First-principles data

compound & system & theory & quadrupole coupling eQVzz/h of ¹¹B [MHz] & field-gradient asymmetry η & net spin on the atom (in its Voronoi cell) [electrons] & net s spin on the atom (in its PAW sphere) [electrons] & net p spin on the atom (in its PAW sphere) [electrons] \\
\hline
hexagonal BN & (B$_{N}$–C$_{N}$) defect complex, at the measured lattice, charge 0, spin 1/2, about C1 symmetry, nucleus: B with 3 B at 1.59 to 1.76 Å and 1 C at 1.87 Å, part of the defect and with the most spin & HSE06 & -3.77 & 0.31 & 0.391 & 0.012 & 0.208 \\